Computed values

scalar-relativistic PBE0 predicts that a neutral C atom interacting with a neutral Sr atom in vacuum (lowest state found, E(AB) − E(A) − E(B)) (remark: not checked against measurements) has an energy relative to the separated atoms at R = 0.4 Å of 953.4 eV, an energy relative to the separated atoms at R = 0.45 Å of 691.0 eV, an energy relative to the separated atoms at R = 0.5 Å of 513.6 eV, an energy relative to the separated atoms at R = 0.6 Å of 301.7 eV, an energy relative to the separated atoms at R = 0.7 Å of 184.7 eV and an energy relative to the separated atoms at R = 0.8 Å of 112.8 eV.

r2SCAN gives Mg₂Ni₃Si Laves phase (at the r2SCAN equilibrium geometry) a ballistic-limit conductance per cross-sectional area, current crossing the (0001) plane of 0.678 ×10¹⁵ S/m², a ballistic-limit conductance per cross-sectional area, current crossing the (101̄0) plane of 0.344 ×10¹⁵ S/m², a ballistic-limit conductance per cross-sectional area, current crossing the (112̄0) plane of 0.336 ×10¹⁵ S/m² and a ballistic-limit conductance per cross-sectional area, current crossing the (101̄1) plane of 0.361 ×10¹⁵ S/m².

HSE06-D3(BJ)//r²SCAN+rVV10 predicts that (ethylcyclopentadienyl)(pyrrolyl)ruthenium adsorbed on a full inhibitor layer of acetylacetone (enol) (bound by Hacac + NH2* → C5H7O2* + NH3; 3.4 per nm²), less one molecule per cell, on amorphous Si₃N₄ surface with 4.3 NH₂ nm⁻² and 4.3 NH nm⁻² (1.16 nm² surface unit cell) (remark: not checked against measurements; one patch of a glass that a learned potential made; the slab has a lower form) has an energy change on adsorption of the intact molecule (negative if bound) of -0.81 eV.

r²SCAN-D4//ωB97X-D3(BJ) predicts that gaseous dmamp (name: 1-dimethylamino-2-methyl-2-propoxyl radical) (remark: not checked against measurements) has a vertical ionisation energy (VIE) of 7.63 eV, an IP_ad (cation rearranges during geometry optimization) of 5.03 eV, a vertical EA of 1.27 eV and a VDE (anion) of 1.95 eV.

B2GP-PLYP-D3(BJ)//ωB97X-D3(BJ) predicts that gaseous Mn(allyl)2⁻ (quintet, anion of: bis(allyl)manganese) (remark: a ground state's spin is unsure) has a relative electronic energy of the septet state (quintet = 0) of 0.03 eV.

ωB97X-D3(BJ) predicts that gaseous LuI2 (name: lutetium diiodide) has a Hirshfeld atomic charge of Lu of 0.49 e, a Hirshfeld charge per I atom of -0.24 e, a Hirshfeld Nα − Nβ for the Lu atom of 0.91 and a Hirshfeld spin population on each I atom of 0.04.

rev-vdW-DF2 predicts that the reaction Al(CH3)2* + MoOCl4* → Al(CH3)2Cl* + MoOCl3* on Mo(110) (remark: this method puts whole depositions too far uphill) has a ΔE of reaction with adsorbates at infinite separation of -0.63 eV.

PBE0-D3(BJ)/SMD//B3LYP-D4 gives the SiON wet-etch step in which OH⁻ cleaves the Si-O bond of the model cluster Si(NH₂)(OH)₂-OSiH₃ in water (associative pathway, 3 additional explicit waters, etchant concentration 1 mol/L) (remark: this method missed its lab check) a G_rel of the reactant complex (RC) at 25 °C, with the infinitely separated reactants set to zero of -7.7 kJ/mol, a G(TS1) − G(separated reactants) for Si–O bond formation with H transfer at 25 °C of 41.0 kJ/mol, a Gibbs energy of the addition intermediate at 25 °C measured from the isolated reactants of 14.5 kJ/mol, a Gibbs free energy change ΔG on going from the separated reactants to the second TS (Si–O scission) at 25 °C of 28.7 kJ/mol and a Gibbs free energy of the product complex relative to the separated reactants at 25 °C of -17.7 kJ/mol.

HSE06 gives orthorhombic ZrMoSi in Pnma (structure optimized with r2SCAN, axes chosen so that c > a > b) a product of bulk resistivity and electron mean free path for current along a, with constant mean free path of 20.2 ×10⁻¹⁶ Ω m², a resistivity–mean free path product for transport along b, constant-λ approximation of 32.1 ×10⁻¹⁶ Ω m², a product of bulk resistivity and electron mean free path for current along c, with constant mean free path of 23.5 ×10⁻¹⁶ Ω m² and a ρλ product (constant mean free path, from the direction-averaged conductivity) of 24.3 ×10⁻¹⁶ Ω m².

HSE06 on r²SCAN geometries gives an O atom (bonded to 1 Ga and 3 Zn; 3.24 Å from the defect) at interstitial H (charge -1; as a hydroxyl; nearest metals Ga at 2.4 Å, Ga at 2.5 Å, Zn at 2.5 Å, Zn at 3.2 Å and In at 3.4 Å) in low-density non-crystalline InGaZnO₄ (mass density 4.75 g/cm³) (remark: such values missed their lab check; a learned potential made the glass; metals trap two of the electrons, and in HSE06 such forms are almost never as stable as charge +1; includes a lasting rearrangement of the glass) a C_Q(¹⁷O) of -2.06 MHz.

ωB97M-V//r²SCAN+rVV10 predicts that the reaction GeH4 → GeH3* + H* (with the H going to the surface's O) on amorphous HfO2 with 6.7 OH per nm² (1.19 nm² cell) (remark: not checked against measurements; one patch of a glass that a learned potential made; other bonds change too) has a ΔE, separated reactants → adsorbed products of 0.42 eV.

r²SCAN+rVV10 predicts that a sodium atom occupying a gallium lattice site in zinc-blende GaSb (remark: this charge state isn't settled) has a shortest Na–Sb separation, defect charge 0 of 2.88 Å and a Na off-site displacement, q = 0 of 1.37 Å.

BEEF-vdW on rev-vdW-DF2 geometries predicts that an ordered monolayer of the amine C10H6F17N (R-NH2 → RNH2*, R = 1H,1H,2H,2H-perfluorodecyl) on bare (101)-oriented anatase TiO₂ substrate (remark: not checked against measurements; a small difference, which magnifies errors) has an incremental reaction energy per added molecule (2.07 → 2.58 nm⁻², negative if exothermic) of -1.7 eV and an incremental reaction energy per added molecule (2.58 → 3.45 nm⁻², negative if exothermic) of -2.0 eV.

r²SCAN-D4//ωB97X-D3(BJ) gives the gas-phase dissociative electron attachment e⁻ + Co(CO)(NO)(NCMe) → Co(NO)(NCMe)⁻ + CO (NCMe: acetonitrile) (remark: not checked against measurements) a reaction threshold energy from thermochemistry at 0 K of 0.66 eV.

transition-state theory on rev-vdW-DF2//r²SCAN+rVV10 predicts that the etch step (*Ge)(*Si)SiCl2 + Cl(g) → (*Si)SiCl3 + *Ge• (Cl• breaking the Si-Ge back bond, from the Si side; once the site has reacted with 1 Cl2; Ge in place of one of the site's Si neighbours) on (2×1) Si(100) with Cl on every dimer atom, one each (surface unit cell of 1.18 nm²) (remark: r2SCAN+rVV10 missed its lab check on barriers; includes the strain of a crowded layer; semilocal DFT tends to lower or remove radicals' barriers) has a log10(k/s⁻¹) from the adsorbed state at 25 °C of 11.5, a log10(k/s⁻¹) from the adsorbed state at 250 °C of 11.7 and a log10(k/s⁻¹) from the adsorbed state at 600 °C of 11.9.

ωB97M-V//ωB97X-D3(BJ) gives the gas-phase dissociation MoMe⁺ → Mo⁺ + CH3 (remark: not checked against measurements) an E_diss at 0 K of 1.83 eV.

LAK on r²SCAN geometries gives an O atom (bonded to 3 In and 1 Ga; 3.31 Å from the defect) at an O vacancy holding two H (charge 0; as two H on metals; the missing O was bonded to 1 In and 2 Ga; nearest metals Ga at 1.9 Å, Ga at 2.0 Å, In at 2.2 Å, In at 3.2 Å and Ga at 3.2 Å) in amorphous In-Ga oxide (In:Ga = 1:1) (remark: such values missed their lab check; a learned potential made the glass) a C_Q(¹⁷O) of -1.91 MHz.

RPBE gives ordinary Si–O bond in the vicinity of the interface of amorphous HfO₂ on amorphous SiO₂ (1.3 Å into the amorphous SiO2 from interface 1, total charge 0, reaction: Si-O + HF → Si-F + H-O) (remark: one path at one site in one model; an end point may not be fully relaxed; the path dips below its start; not checked against measurements) an energy change of the reaction (products minus reactants) of 1.51 eV.

ωB97M-V/SMD//B3LYP-D4 predicts that the aqueous-phase water attack that cleaves the Si-O bond of a low-k carbon-doped oxide model (the Si(OSiH₃)(CH₃)₂-OSiH₃ cluster) (associative mechanism in pure water, 3 extra explicit H2O, alternative to the lowest-energy path found) (remark: this method missed its lab check) has a ΔG‡(25 °C, largest rise from reactants or any earlier minimum) of 129.4 kJ/mol.

rev-vdW-DF2 predicts that the Ni_Cu defect 3.7 Å below the Cu(110) surface has a Ni z-coordinate relative to the top atoms of the clean slab (positive towards vacuum) of -3.76 Å, a deviation of the nickel atom from the regular lattice position of 0.02 Å, a nearest-neighbor Ni–Cu distance of 2.53 Å, a net charge on nickel (Bader partitioning) of -0.08 e and a Δr_max (host atoms) of 0.03 Å.

optB88-vdW//rev-vdW-DF2 gives the elementary step SiCl₂N(CH₃)₂* → N(CH₃)₂* + SiCl₂* on Ni-terminated δ-phase Ni₂Si(100) (b < a < c setting) (remark: the same calculation in rev-vdW-DF2 missed its lab check) an Ea from the adsorbed reactant of 1.30 eV.

PBEsol ΔSCF on r²SCAN geometries gives a gold atom occupying a silicon lattice site in alpha-quartz SiO₂ in P3₂21 (charge -3, atom: Si with 4 O at 1.60 to 1.66 Å and 1 Au at 2.55 Å, 2.6 Å from the defect) (remark: such values missed their lab check; the frozen core may make Si's shifts 10 to 20% too large) a Si 2p XPS chemical shift relative to the defect-free host of -3.40 eV.

optB88-vdW//rev-vdW-DF2 predicts that MoCl₄ on Si-terminated tetragonal MoSi₂(112) (remark: the same calculation in rev-vdW-DF2 missed its lab check on binding energies) has a harmonic ΔG_ads at 200 °C, 10 Pa of -1.29 eV, a harmonic ΔG_ads at 300 °C, 10 Pa of -1.02 eV and a harmonic ΔG_ads at 400 °C, 10 Pa of -0.74 eV.

ωB97M-V//ωB97X-D3(BJ) gives the reactant complex of the gas-phase insertion Co(tmeda)Cl2 + SiCl2 → Co(SiCl3)(tmeda)Cl (quartet; tmeda: tetramethylethylenediamine) (remark: not checked against measurements) an enthalpy at 298 K with respect to the infinitely separated reactants of -79.5 kJ/mol.

PBEsol on HSE06 geometries predicts that a titanium atom occupying a silicon lattice site complexed with a missing carbon atom in 4H-SiC (polytype: 4H, defect charge: -1, total spin: 1/2, C site: hexagonal, Si site: quasi-cubic, approx. defect point group: Cs) has an integrated spin density summed over all C sites of 0.29 electrons, an integrated spin density summed over all Si sites of 0.43 electrons and an integrated spin density summed over all Ti sites of 0.28 electrons.

LAK on r²SCAN geometries predicts that an O atom (bonded to 4 In; 3.39 Å from the defect) at an O vacancy (charge 0; the missing O was bonded to 3 In and 1 Zn; nearest metals In at 1.7 Å, In at 2.1 Å, Zn at 2.4 Å, In at 2.7 Å and Zn at 3.1 Å) in non-crystalline In–Ga–Zn oxide with [In]:[Ga]:[Zn] = 4:2:3 (remark: such values missed their lab check; a learned potential made the glass; it may ionize in a larger cell) has a C_Q(¹⁷O) of 2.57 MHz.

ωB97M-V//ωB97X-D3(BJ) gives anion dissociation (BBrI₂⁻ → BBrI⁻ + I, gas phase) (remark: not checked against measurements) an E_diss at 0 K of 2.63 eV.

RPBE//r²SCAN+rVV10 predicts that the removal of one surface atom as SiBr4(g) on Si₀.₅Ge₀.₅(100)(2×1) with one H per dimer atom, after H-to-Br exchange of 6.5 H/nm² (surface unit cell of 1.23 nm²) (remark: not checked against measurements; an upper bound; one random arrangement of the alloy) has an energy cost of removal at the easiest site found, with any ligands abstracted from the surface of 1.84 eV.

r²SCAN+rVV10 gives t-phase ZrO₂ (P42/nmc) with 6.25% Sc (cation-site basis) and 1.56% compensating O vacancies (O-site basis) (Zr₃₀Sc₂O₆₃ SQS supercell, one configuration, matched to the polar phase's (111) plane at -1% biaxial strain, own lowest-energy orientation) (remark: not checked against measurements) a short lattice constant of the pseudocubic cell of 5.069 Å, a middle pseudocubic lattice parameter of 5.073 Å and a pseudocubic long-axis length of 5.179 Å.

r²SCAN with semicore states gives an O atom (bonded to 2 In and 2 Zn at 1.98 to 2.21 Å) in non-crystalline In–Ga–Zn oxide with [In]:[Ga]:[Zn] = 1:3:2 (sample 2, generated by quenching, no defect introduced) (remark: such values missed their lab check; a learned potential made the glass) a C_Q(¹⁷O) of 2.62 MHz.

PBEsol gives V_Ga-mediated Zn_Ga diffusion in wurtzite GaN in P6₃mc (path: the lowest for long-range travel within one plane, charge -4) (remark: the pair may not be bound; a rival form or path lies close; not checked against measurements) a migration volume ΔVm = ∂Em/∂P of -2.4 Å³, a dE_m/dε for in-plane biaxial strain, (001) plane (ε > 0 in tension) of 59 meV/%, a lower limit over orientations of the slope of hopping barrier versus tensile strain, uniaxial loading along [100] of -43 meV/% and an upper limit over orientations of the slope of hopping barrier versus tensile strain, uniaxial loading along [100] of 118 meV/%.

HSE06 gives interstitial cobalt in corundum (Al₂O₃) (charge-state-specific ground-state geometry) (remark: not checked against measurements) a relaxation volume in charge state +3 with the Fermi level at the valence band maximum of 12.6 Å³, a charge-state +3 relaxation volume, Fermi level pinned to the conduction band edge of 37.2 Å³, a strain derivative of the defect formation energy, dE_f/dε, for biaxial tension in the (001) plane, q = +3, EF at the VBM of 103 meV/% and a formation energy change per unit tensile strain under [100] uniaxial stress, q = +3, EF at the valence band maximum of 36 meV/%.